DFT results

Crystal  Space group  Method  Remark  Result
VWCuPt  Pmmm, no. 47  PET-OMat-S (machine-learned potential)  without LO-TO splitting  highest zone-center phonon 217 cm⁻¹
ordered W<sub>0.5</sub>Mo<sub>0.5</sub>  Fd-3m, no. 227  PET-MAD-S 1.6 (machine-learned potential)  -  volume 15.8 Å³ per atom